Ba4MgAg2Pb (No. 139) by r²SCAN → formation energy from the elements -0.31 eV per atom
YRuAsO (No. 129) by PBEsol → formation energy from the elements -1.91 eV per atom
Li4AgI (R-3m) by optB86b-vdW → net magnetic moment μ 0.00 μB/atom
ordered InI0.5Br0.5 (No. 38) by r²SCAN, of the electrons alone → Δn 0.325, n 2.901
RbZnSb (No. 194) by r²SCAN+rVV10 → average volume per atom 32.9 Å³/atom
Mo2H3 (No. 164) by PBE → average volume per atom 7.8 Å³/atom
Ba2SiSe3F2 (No. 62) by HSE06 → theoretical minimum direct band gap 3.70 eV
ScC2O3 (No. 2) by r²SCAN → ion-clamped dielectric constant 3.56
AlHf4N3 (P63/mmc) by r²SCAN → rms Fermi velocity 4.61 10⁵ m/s
Hg2SiTe4 (I-4) by HSE06 → theoretical minimum direct band gap 1.26 eV
ReOsB4 (No. 51) by r²SCAN → average volume per atom 9.0 Å³/atom
Ba4N2HCl (No. 166) by r²SCAN+rVV10 → crystallographic density Dx 5.02 g/cm^3, energy relative to competing phases 11 meV per atom, cohesive energy 3.96 eV per atom
Cu3Ga7S12 (P-4) by HSE06+D3 → theoretical minimum direct band gap 2.22 eV, crystallographic density Dx 4.07 g/cm^3, energy relative to competing phases 61 meV per atom
Re3SnAs6 (No. 64) by r²SCANh → formation energy from the elements -0.13 eV per atom
CsY(TeO3)2 (No. 14) by HSE06 → theoretical electronic band gap 4.68 eV
ScAsTe (No. 129) by a learned potential, which relaxed it where DFT didn't → volume of the structure optimised with an ML potential alone 21.59 Å³/atom, ML-potential formation energy at its own relaxed geometry -1.102 eV per atom, energy above the convex hull after relaxation with a machine-learned potential alone 23 meV per atom